Ga-Zn-O in the amorphous phase (Ga:Zn at. ratio 1:2), Zn atom (bonded to 4 O; 3.83 Å from the defect) at an O vacancy (charge 0; the missing O was bonded to 2 Ga and 2 Zn; nearest metals Ga at 1.5 Å, Zn at 1.5 Å, Ga at 1.9 Å, Zn at 2.9 Å and Ga at 3.5 Å); LAK on r2SCAN geometries (remark: such values missed their lab check; a learned potential made the glass); ⁶⁷Zn quadrupole coupling constant (C_Q) 17.0 MHz
Ga-Zn-O in the amorphous phase (Ga:Zn at. ratio 2:1), Zn atom (bonded to 4 O; 3.37 Å from the defect) at an O vacancy (charge +2; the missing O was bonded to 3 Ga; nearest metals Ga at 2.5 Å, Ga at 3.3 Å, Zn at 3.3 Å, Zn at 3.4 Å and Ga at 3.5 Å); LAK on r2SCAN geometries (remark: such values missed their lab check; a learned potential made the glass; includes a lasting rearrangement of the glass; the sign means little, as η is near 1); ⁶⁷Zn quadrupole coupling constant (C_Q) -15.3 MHz